DFT results

HSE06 hybrid DFT gives ZnHg2Cd3Te6 (space group Cm) (+3% biaxial strain in the (001) plane, other dimensions held) a calculated energy gap of 0.72 eV.

HSE06 hybrid DFT gives Ru5Ni3 (space group Im-3m) a calculated energy gap of 0.00 eV.

HSE06 hybrid DFT gives Co4IrRu (space group C2/m) a calculated energy gap of 0.00 eV.

HSE06 hybrid DFT gives ordered AgBS1.5Se0.5 (space group P1) (P1 order with 40% unlike pairs) (remark: doubtful: a label or description may not fit the structure that was computed) a calculated energy gap of 2.85 eV.